Simulation summary

crystal & symmetry & case & method & calculated min. direct gap [eV] & measured \\
\hline
wurtzite CdSe & P6_3mc & +0.8% (11-20) biaxial strain & r²SCAN & 1.022 & unstrained CdSe (P63mc): band gap = 1.74 eV (300 K) \\